Computed values

r2SCAN+U predicts that Tl2CdFeF6 (Immm) has an electron mass parallel to the c-axis of 0.53 m₀, an effective electron mass in the a direction of 0.58 m₀ and an effective electron mass in the b direction of 0.59 m₀. r2SCAN+U gives neltnerite (CaMn6SiO12) a m_e* in the ab plane of 2.7 m₀ and an electron mass parallel to the c-axis of 3.6 m₀. r2SCAN+U gives Ni3CoF8 (C222) an electron mass parallel to the c-axis of 20 m₀ and an effective electron mass in the a direction of 24 m₀. r2SCAN+rVV10 gives PdSO4 (Cc) an effective electron mass in the a direction of 0.89 m₀ and an effective electron mass in the b direction of 0.89 m₀. r2SCAN+U gives CrNb2O6 (C2/m) an effective electron mass in the b direction of 1.4 m₀, an electron mass in a direction 13° away from the perpendicular to the b–c plane of 4.2 m₀ and an electron m* at 13° relative to the c axis of 8.8 m₀. r2SCAN+rVV10 predicts that Ca2CuO2I2 (I4/mmm) has a m_e* in the ab plane of 0.84 m₀. r2SCAN gives Y12Ge5S28 (P1) a conduction-band effective mass at 10° from the a axis of 1.9 m₀, a m_e* at 8° from [1−1−1] of 2.2 m₀ and a m_e* at 8° from [01−1] of 6.7 m₀. r2SCAN+rVV10 gives stannous sulfate (P-1) a conduction-band effective mass 18° off the ac-plane normal of 0.51 m₀, a m_e* at 6° from [10−1] of 0.78 m₀ and a m_e* at 23° from [1−11] of 1.4 m₀. r2SCAN+rVV10 gives Fr2NiPo2 (Immm) an effective electron mass in the a direction of 0.45 m₀, an effective electron mass in the b direction of 0.61 m₀ and an electron mass parallel to the c-axis of 2.1 m₀. r2SCAN predicts that Tl2SeCl2F4 (I4/mmm) has a m_e* in the ab plane of 19 m₀ and an electron mass parallel to the c-axis of 0.33 m₀. r2SCAN+rVV10 gives (C4H6O6)(C4H4N2) (P1) a conduction-band effective mass at 8° from the a axis of 4.1 m₀ and an effective electron mass in the b direction of 4.6 m₀. r2SCAN predicts that InZrF5 (P21/c) has an effective electron mass in the b direction of 1.5 m₀, an electron m* at 5° relative to the c axis of 2.5 m₀ and an electron mass in a direction 5° away from the perpendicular to the b–c plane of 14 m₀. r2SCAN+rVV10 gives C3H5N7O2 (Cc) a conduction-band effective mass at 7° from the a axis of 3.0 m₀ and an electron effective mass in a direction tilted 7 degrees from the perpendicular to the ab plane of 11 m₀. r2SCAN predicts that NaSrAmWO6 (Cm) has a conduction-band effective mass at 3° from the a axis of 4.1 m₀ and an effective electron mass in the b direction of 14 m₀. r2SCAN+rVV10 gives Cs2NaInBr4 (P2/m) an effective electron mass in the b direction of 0.49 m₀, an electron mass in a direction 8° away from the perpendicular to the b–c plane of 0.66 m₀ and an electron m* at 8° relative to the c axis of 1.1 m₀. r2SCAN predicts that CaPtO3 (Cmcm) has an effective electron mass in the a direction of 0.77 m₀, an effective electron mass in the b direction of 1.1 m₀ and an electron mass parallel to the c-axis of 6.9 m₀. r2SCAN predicts that Ag2PdF6 (P-31m) has a m_e* in the ab plane of 2.1 m₀ and an electron mass parallel to the c-axis of 1.2 m₀. r2SCAN+rVV10 gives Cu2PuCl8 (P-1) an electron effective mass m_e* (14° off the b-axis) of 7.1 m₀ and a m_e* at 20° from [111] of 14 m₀. r2SCAN predicts that CaPbTi2O6 (Amm2) has an effective electron mass in the a direction of 0.72 m₀ and an effective electron mass in the b direction of 0.73 m₀. r2SCAN+rVV10 gives C28H32MnN10O8 (P-1) an electron effective mass m_e* (7° off the b-axis) of 13 m₀ and an electron effective mass in a direction tilted 10 degrees from the perpendicular to the ab plane of 27 m₀. r2SCAN+rVV10 predicts that C13H10N4O (P-1) has a m_e* at 16° from [11−1] of 1.2 m₀, a m_e* at 15° from [111] of 4.6 m₀ and a m_e* at 17° from [1−10] of 7.5 m₀. r2SCAN+U predicts that LiCoP2O7 (P1) has an electron effective mass m_e* (9° off the b-axis) of 8.2 m₀ and an electron m* at 4° relative to the c axis of 11 m₀. r2SCAN+U predicts that PbNiTeO6 (P-31c) has a m_e* in the ab plane of 0.25 m₀ and an electron mass parallel to the c-axis of 0.29 m₀. r2SCAN+U predicts that Ni3Mn3Te2O16 (Cm) has an effective electron mass in the b direction of 1.1 m₀ and an effective electron mass in the a direction of 6.1 m₀.